{"formula": "PdAuO2", "sg": "P2/m", "xc": "TM", "computed band gap [eV]": 0.00}
{"formula": "HfSn2Se6", "sg": "C2/m", "case": "on the lattice of TiSn2Se6", "xc": "vdW-DF-cx", "computed band gap [eV]": 0.00}
{"formula": "HgIn4SSb4", "sg": "R3m, No. 160", "case": "+2% strain along the [1-100] axis, no transverse cell relaxation", "xc": "DFT-PBEsol", "computed band gap [eV]": 0.00}
{"formula": "CuInNi2", "sg": "P4/mmm, No. 123", "case": "fixed Pd2CuIn cell", "xc": "DFT-r2SCAN", "computed band gap [eV]": 0.00}